At the r2SCAN meta-GGA level, Zn11InGa (space group C2/m) shows a mean Bader charge on zinc atoms of -0.01 e, a mean Bader charge on indium atoms of 0.25 e and a mean Bader charge on gallium atoms of -0.13 e.